Simulation summary

We ran PET-MAD-S 1.6 (machine-learned potential) on Sr2Ag3GaSn4 in P-4m2 and found that its formation energy is -0.39 eV per atom. We ran r2SCAN on Al2HfTi2Zn2 in C2/m and found that its formation energy is -0.35 eV per atom. We ran rVV10 on C13H10N4S5 in C2 and found that its formation energy is 0.06 eV per atom. We ran r2SCAN on C4Hf3O2S2Sn5 in Pm (remark: doubtful: it includes the strain energy of another functional's geometry) and found that its formation energy is -0.48 eV per atom. When AsGa4N2Sb in P3m1 is calculated with PBEsol, the formation energy is -0.12 eV per atom. When TiMo2Se2Te4 in P3m1 is calculated with SCAN (remark: doubtful: it includes the strain energy of another functional's geometry), the formation energy is -0.55 eV per atom. We ran WC on Br6INa in P-1 (remark: doubtful: it includes the strain energy of another functional's geometry) and found that its formation energy is -0.61 eV per atom. We ran SCAN on S3Sn4Te in Amm2 (remark: doubtful: it includes the strain energy of another functional's geometry) and found that its formation energy is -0.31 eV per atom. When Cd2SSe in R3m is calculated with rVV10, the formation energy is -0.47 eV per atom. When Fe3CoN4 in P-43m is calculated with rSCAN, the formation energy is -0.04 eV per atom. When Ag2AlGaGeO6 in C2 is calculated with PBEsol, the formation energy is -1.66 eV per atom. When BiRbS2 in R3m is calculated with TM, the formation energy is -0.88 eV per atom.